First-principles data

compound & symmetry & case & functional & remark & result \\
\hline
Ru2LaGe2 & I4/mmm, No. 139 & geometry optimized at the r²SCAN level & LAK + Boltzmann transport with a constant mean free path & the same calculation in r2SCAN missed its lab check; so anisotropic that a polycrystal's value can lie far from the mean & ordinary R_H at 295 K (H ∥ a, low-field limit, negative if electron-like) 2.43 ×10⁻¹⁰ m³/C; ordinary Hall coefficient R_0 in the low-field limit (T = 295 K, H ∥ c, negative for electrons) 2.23 ×10⁻¹⁰ m³/C; ordinary Hall coefficient R_0 in the weak-field limit at 295 K, averaged over directions (negative for electron-like carriers) 2.37 ×10⁻¹⁰ m³/C \\
B2 ZnAu & - & - & r2SCAN + Boltzmann transport with electron-phonon scattering & this method missed its lab check on Hall coefficients for a constant mean free path; the lattice has imaginary phonons at 295 K in one or more functionals; the phonons aren't converged & low-field ordinary Hall constant at 295 K (positive if hole-like) 0.513 ×10⁻¹⁰ m³/C; Hall mobility limited by electron-phonon scattering at T = 295 K 4.9 cm²/Vs \\
Cu2ZnGeTe4 & I-42m & r2SCAN structure & r2SCAN + Boltzmann transport with a constant mean free path & this method missed its lab check; without dispersion, so weakly bound layers or chains may lie too far apart; its Fermi surface is small, so slight doping could change this greatly; it has a gap, or nearly one, in some functional, so may be no metal; a component's sign depends on the scattering that is assumed; the bands' parts of the mean Hall coefficient nearly cancel, so unequal scattering could change even its sign & ordinary R_H at 295 K (H ∥ a, low-field limit, negative if electron-like) 75.8 ×10⁻¹⁰ m³/C; ordinary Hall coefficient R_0 in the low-field limit (T = 295 K, H ∥ c, negative for electrons) -291 ×10⁻¹⁰ m³/C; ordinary Hall coefficient R_0 in the weak-field limit at 295 K, averaged over directions (negative for electron-like carriers) -46.6 ×10⁻¹⁰ m³/C \\
Cu3Au-type InPt3 & - & geometry optimized at the r²SCAN level & r2SCAN + SOC + Boltzmann transport with a constant relaxation time & the same calculation in r2SCAN missed its lab check on Hall coefficients for a constant mean free path & low-field ordinary Hall constant at 295 K (positive if hole-like) 2.69 ×10⁻¹⁰ m³/C \\
full-Heusler SnHfNi2 & Fm-3m, No. 225 & geometry optimized at the r²SCAN level & HSE06 + Boltzmann transport with a constant mean free path & the same calculation in r2SCAN missed its lab check & low-field ordinary Hall constant at 295 K (positive if hole-like) 3.76 ×10⁻¹⁰ m³/C \\
Zr3Al3C5 & P63/mmc & r2SCAN structure & LAK + Boltzmann transport with a constant relaxation time & the same calculation in r2SCAN missed its lab check on Hall coefficients for a constant mean free path; so anisotropic that a polycrystal's value can lie far from the mean; numerically unsure, as it hardly conducts in one direction & ordinary R_H at 295 K (H ∥ a, low-field limit, negative if electron-like) -6.54 ×10⁻¹⁰ m³/C; ordinary Hall coefficient R_0 in the low-field limit (T = 295 K, H ∥ c, negative for electrons) -5.19 ×10⁻¹⁰ m³/C; ordinary Hall coefficient R_0 in the weak-field limit at 295 K, averaged over directions (negative for electron-like carriers) -6.09 ×10⁻¹⁰ m³/C \\
Pb3Zr5Si & P63/mcm, No. 193 & geometry optimized at the r²SCAN level & r2SCAN + Boltzmann transport with a constant relaxation time & this method missed its lab check on Hall coefficients for a constant mean free path; the mean Hall coefficient's sign depends on the scattering that is assumed & ordinary R_H at 295 K (H ∥ a, low-field limit, negative if electron-like) -1.97 ×10⁻¹⁰ m³/C; ordinary Hall coefficient R_0 in the low-field limit (T = 295 K, H ∥ c, negative for electrons) 1.83 ×10⁻¹⁰ m³/C; ordinary Hall coefficient R_0 in the weak-field limit at 295 K, averaged over directions (negative for electron-like carriers) -0.704 ×10⁻¹⁰ m³/C \\
Ir4MgBa2Ge4 & Cmcm, No. 63 & relaxed using the r2SCAN functional, b the shortest axis and c the longest & HSE06 + Boltzmann transport with a constant mean free path & the same calculation in r2SCAN missed its lab check; a component's sign depends on the scattering that is assumed; so anisotropic that a polycrystal's value can lie far from the mean & ordinary R_H at 295 K (H ∥ a, low-field limit, negative if electron-like) 5.75 ×10⁻¹⁰ m³/C; normal Hall coefficient at 295 K (low field along b, negative for n-type conduction) 9.46 ×10⁻¹⁰ m³/C; ordinary Hall coefficient R_0 in the low-field limit (T = 295 K, H ∥ c, negative for electrons) 11.3 ×10⁻¹⁰ m³/C; ordinary Hall coefficient R_0 in the weak-field limit at 295 K, averaged over directions (negative for electron-like carriers) 8.84 ×10⁻¹⁰ m³/C \\
Tl5La3 & Cmcm, No. 63 & relaxed using the r2SCAN functional, b the shortest axis and c the longest & PBEsol + Boltzmann transport with a constant relaxation time & the same calculation in r2SCAN missed its lab check on Hall coefficients for a constant mean free path & ordinary R_H at 295 K (H ∥ a, low-field limit, negative if electron-like) -3.21 ×10⁻¹⁰ m³/C; normal Hall coefficient at 295 K (low field along b, negative for n-type conduction) -4.90 ×10⁻¹⁰ m³/C; ordinary Hall coefficient R_0 in the low-field limit (T = 295 K, H ∥ c, negative for electrons) -6.77 ×10⁻¹⁰ m³/C; ordinary Hall coefficient R_0 in the weak-field limit at 295 K, averaged over directions (negative for electron-like carriers) -4.96 ×10⁻¹⁰ m³/C \\
B2 HgMg & - & geometry optimized at the r²SCAN level & HSE06 + Boltzmann transport with a constant relaxation time & the same calculation in r2SCAN missed its lab check on Hall coefficients for a constant mean free path; the mean Hall coefficient's sign depends on the scattering that is assumed & low-field ordinary Hall constant at 295 K (positive if hole-like) 0.027 ×10⁻¹⁰ m³/C \\
YPdZn & Pnma & r2SCAN structure, axes b < a < c & r2SCAN + SOC + Boltzmann transport with a constant relaxation time & the same calculation in r2SCAN missed its lab check on Hall coefficients for a constant mean free path; so anisotropic that a polycrystal's value can lie far from the mean & ordinary R_H at 295 K (H ∥ a, low-field limit, negative if electron-like) 2.41 ×10⁻¹⁰ m³/C; normal Hall coefficient at 295 K (low field along b, negative for n-type conduction) 5.08 ×10⁻¹⁰ m³/C; ordinary Hall coefficient R_0 in the low-field limit (T = 295 K, H ∥ c, negative for electrons) 1.85 ×10⁻¹⁰ m³/C; ordinary Hall coefficient R_0 in the weak-field limit at 295 K, averaged over directions (negative for electron-like carriers) 3.11 ×10⁻¹⁰ m³/C \\
6R-calcium disilicide & R-3m, No. 166 & geometry optimized at the r²SCAN level & LAK + Boltzmann transport with a constant mean free path & the same calculation in r2SCAN missed its lab check; so anisotropic that a polycrystal's value can lie far from the mean & ordinary R_H at 295 K (H ∥ a, low-field limit, negative if electron-like) 11.7 ×10⁻¹⁰ m³/C; ordinary Hall coefficient R_0 in the low-field limit (T = 295 K, H ∥ c, negative for electrons) -25.2 ×10⁻¹⁰ m³/C; ordinary Hall coefficient R_0 in the weak-field limit at 295 K, averaged over directions (negative for electron-like carriers) -0.601 ×10⁻¹⁰ m³/C \\
BaAl2Ge2 & Pnma & r2SCAN structure, axes b < a < c & r2SCAN + SOC + Boltzmann transport with a constant mean free path & the same calculation in r2SCAN missed its lab check; its Fermi surface is small, so slight doping could change this greatly; the mean Hall coefficient's sign depends on the scattering that is assumed; so anisotropic that a polycrystal's value can lie far from the mean & ordinary R_H at 295 K (H ∥ a, low-field limit, negative if electron-like) 167 ×10⁻¹⁰ m³/C; normal Hall coefficient at 295 K (low field along b, negative for n-type conduction) 58.4 ×10⁻¹⁰ m³/C; ordinary Hall coefficient R_0 in the low-field limit (T = 295 K, H ∥ c, negative for electrons) -114 ×10⁻¹⁰ m³/C; ordinary Hall coefficient R_0 in the weak-field limit at 295 K, averaged over directions (negative for electron-like carriers) 37.0 ×10⁻¹⁰ m³/C \\
InTi2N & P63/mmc, No. 194 & - & r2SCAN + Boltzmann transport with electron-phonon scattering & this method missed its lab check on Hall coefficients for a constant mean free path & ordinary R_H at 295 K (H ∥ a, low-field limit, negative if electron-like) -11.2 ×10⁻¹⁰ m³/C; ordinary Hall coefficient R_0 in the low-field limit (T = 295 K, H ∥ c, negative for electrons) -9.62 ×10⁻¹⁰ m³/C; ordinary Hall coefficient R_0 in the weak-field limit at 295 K, averaged over directions (negative for electron-like carriers) -10.7 ×10⁻¹⁰ m³/C; Hall mobility μ_H limited by electron-phonon scattering (T = 295 K, from orientationally averaged quantities) 32 cm²/Vs \\
In2AgNa3 & Fd-3m, No. 227 & geometry optimized at the r²SCAN level & PBEsol + Boltzmann transport with a constant relaxation time & the same calculation in r2SCAN missed its lab check on Hall coefficients for a constant mean free path; may not be converged & low-field ordinary Hall constant at 295 K (positive if hole-like) 10.6 ×10⁻¹⁰ m³/C \\
marcasite-type nickel diarsenide & - & r2SCAN-relaxed structure, c < a < b & PBEsol + Boltzmann transport with a constant relaxation time & the same calculation in r2SCAN missed its lab check on Hall coefficients for a constant mean free path; the mean Hall coefficient's sign depends on the scattering that is assumed & ordinary R_H at 295 K (H ∥ a, low-field limit, negative if electron-like) 2.45 ×10⁻¹⁰ m³/C; normal Hall coefficient at 295 K (low field along b, negative for n-type conduction) 1.43 ×10⁻¹⁰ m³/C; ordinary Hall coefficient R_0 in the low-field limit (T = 295 K, H ∥ c, negative for electrons) -1.42 ×10⁻¹⁰ m³/C; ordinary Hall coefficient R_0 in the weak-field limit at 295 K, averaged over directions (negative for electron-like carriers) 0.819 ×10⁻¹⁰ m³/C \\